DFT results

formula  space group  system  method  enthalpy relative to the P42/mmc structure [meV/atom]
hexagonal TiF (titanium monofluoride)  P6_3/mmc  at 10 GPa  MACE-MPA-0 (machine-learned potential)  92.89